{"formula": "ordered Sc₀.₈₇₅Al₀.₁₂₅N", "sg": "P4/mmm", "xc": "HSE06", "enthalpy of formation [eV/atom]": -1.95}
{"formula": "Bi2 Ge1 In2", "sg": "C2/m", "xc": "r²SCAN", "remark": "doubtful", "enthalpy of formation [eV/atom]": 0.19}
{"formula": "AgCd2InO4", "sg": "I-42m", "xc": "SevenNet-0+D3(BJ) (machine-learned potential)", "enthalpy of formation [eV/atom]": -0.97}
{"formula": "Ir-Au compound IrAu₃", "sg": "Pm-3m", "xc": "SevenNet-0 (machine-learned potential)", "enthalpy of formation [eV/atom]": 0.32}
{"formula": "Sr-Au-Zn-Ga compound SrAuZn₂Ga", "sg": "I4mm", "xc": "r²SCAN", "enthalpy of formation [eV/atom]": -0.49}
{"formula": "calcium tantalum nitride Ca₃TaN₃", "sg": "Cmcm", "xc": "r²SCAN", "enthalpy of formation [eV/atom]": -1.25}
{"formula": "Zr-Au-Ga compound ZrAuGa", "sg": "P-6m2", "xc": "rev-vdW-DF2", "enthalpy of formation [eV/atom]": -0.63}
{"formula": "F1 I1 O1 Sn2", "sg": "Cmme", "xc": "SevenNet-l3i5+D3(BJ) (machine-learned potential)", "enthalpy of formation [eV/atom]": -1.51}